Q: What does r2SCAN+U give for the (001) surface of ScCrO3 (Pnma) (ending in 2 O over O)?
A: The Δz of surface O (positive away from the slab center) is -0.18 Å.

Task: estimate the r2SCAN result for the (0001) face of kotulskite (PdTe) (terminated by half a layer of Te, with Pd beneath).
Answer: Δz of surface Te (positive away from the slab center) -0.14 Å

Task: estimate the r2SCAN result for VZrGe(001) (I4/mmm, #139) (Zr-terminated, with Ge beneath).
Answer: Δz of surface Zr (positive away from the slab center) -0.24 Å

Task: estimate the r2SCAN+rVV10 result for the (010) surface of Cs2ZnBr4 (Pnma) (ending in Br over Cs2ZnBr2).
Answer: Δz of surface Br (positive away from the slab center) -0.11 Å

Q: What does r2SCAN give for the (10-11) surface of Hf2S (P63/mmc) (ending in HfS over Hf)?
A: The Δz of surface Hf (positive away from the slab center) is -0.08 Å and the Δz of surface S (positive away from the slab center) is 0.13 Å.

Q: What does r2SCAN+rVV10 give for InGeS3(0001) (P-31m, #162) (terminated by 3 S, with Ge beneath)?
A: The Δz of surface S (positive away from the slab center) is 0.00 Å.

Q: What does r2SCAN give for Fe4Zr4Si7(110) (I4/mmm, #139) (terminated by half a layer of Si, with half a layer of Fe, half a layer of Si and 2 Si beneath)?
A: The Δz of surface Si (positive away from the slab center) is -0.11 Å.

Q: What does r2SCAN give for Mo2N(100) (Pbcn, #60) (terminated by half a layer of N, with 2 Mo beneath)?
A: The Δz of surface N (positive away from the slab center) is -0.28 Å.

Q: What does r2SCAN give for K3GeO3NH2(010) (P-1, #2) (K-terminated, with H beneath)?
A: The Δz of surface K (positive away from the slab center) is -0.15 Å.

Task: estimate the r2SCAN result for Ti5Si4(110) (P4_12_12, #92) (terminated by half a layer of Ti, with 2 Si beneath).
Answer: Δz of surface Ti (positive away from the slab center) -0.19 Å

Task: estimate the r2SCAN result for Sc4AsS3(101) (I4/mmm, #139) (terminated by half a layer of ScS, with ScS and ScAs beneath).
Answer: Δz of surface Sc (positive away from the slab center) -0.23 Å and Δz of surface S (positive away from the slab center) 0.10 Å

Task: estimate the r2SCAN result for Nb2La3N5Se2(101) (I4/mmm, #139) (terminated by half a layer of La, with N beneath).
Answer: Δz of surface La (positive away from the slab center) -0.47 Å

Task: estimate the r2SCAN result for Nb2CaO6(10-1) (C2/m, #12) (O-terminated, with O and NbO beneath).
Answer: Δz of surface O (positive away from the slab center) -0.04 Å

Q: What does r2SCAN give for alpha-Zr2O9P2(001) (C2/m, #12) (ZrO3-terminated, with OP beneath)?
A: The Δz of surface Zr (positive away from the slab center) is -0.31 Å.

Q: What does r2SCAN give for Rb2B12H12(111) (Fm-3, #202) (terminated by 3 H, with Rb beneath)?
A: The Δz of surface H (positive away from the slab center) is 0.01 Å.

Q: What does r2SCAN give for the (10-1) surface of CaP4O11 (P21/c) (ending in half a plane of O over half a plane of O and PO)?
A: The Δz of surface O (positive away from the slab center) is 0.04 Å.

Q: What does r2SCAN give for Sr6Ge5N2(011) (Pmmn, #59) (Sr-terminated, with Ge beneath)?
A: The Δz of surface Sr (positive away from the slab center) is 0.02 Å.

Q: What does r2SCAN give for stannite-type CoCu2SiS4(101) (terminated by half a layer of Co, with S beneath)?
A: The Δz of surface Co (positive away from the slab center) is -2.03 Å.

Task: estimate the r2SCAN+rVV10 result for rock-salt LaTe(100) (Fm-3m, #225) (LaTe-terminated, with LaTe beneath).
Answer: Δz of surface La (positive away from the slab center) -0.21 Å and Δz of surface Te (positive away from the slab center) 0.25 Å

Task: estimate the r2SCAN+rVV10 result for TaAuTe5(010) (Cmcm, #63) (Te-terminated, with 4 Te beneath).
Answer: Δz of surface Te (positive away from the slab center) 0.00 Å

Task: estimate the r2SCAN+rVV10 result for C10H10Cl4MnN2(20-1) (C2/c, #15) (H-terminated, with CH beneath).
Answer: Δz of surface H (positive away from the slab center) 0.28 Å

Q: What does r2SCAN give for Ba3GeO5(100) (P4/ncc, #130) (Ba-terminated, with O beneath)?
A: The Δz of surface Ba (positive away from the slab center) is 0.01 Å.

Task: estimate the r2SCAN result for Mg5CaAs4(0001) (P-3m1, #164) (terminated by half a layer of Mg, with As beneath).
Answer: Δz of surface Mg (positive away from the slab center) -0.78 Å

Task: estimate the r2SCAN result for SnAg2Sr2(31-1) (C2/c, #15) (Ag-terminated, with Ag and Sr beneath).
Answer: Δz of surface Ag (positive away from the slab center) -0.16 Å